Computed values

cubic ScAl<sub>3</sub> in Pm-3m (L12, (001)[110] shear, remaining stress components relaxed to zero) was studied in r²SCAN (remark: past the first instability in r2SCAN), where its distance between the Al-Al neighbours that the load stretches most (at 24.5% shear strain) equals 3.253 Å, its distance between the Al-Al neighbours that the load stretches most (at 28% shear strain) equals 3.315 Å, its distance between the Al-Al neighbours that the load stretches most (at 31.5% shear strain) equals 3.380 Å and its distance between the Al-Al neighbours that the load stretches most (at 35% shear strain) equals 3.446 Å.